First-principles data

compound; case; functional; remark; direct non-radiative multiphonon capture cross-section for electrons at 300 K, defect initially in charge state +1 [cm²]
m-zirconia; Re replacing Zr, net magnetization 2 μB (q = +1), 3 μB (q = 0); HISS + one-dimensional multiphonon theory with HSE06 coupling; "a lower electronic state was found; other routes probably dominate; near or past the s-wave limit, so it only shows fast capture; depends on where the coupling is taken; such values missed their lab check badly, and real capture can be far faster"; 4.7e-16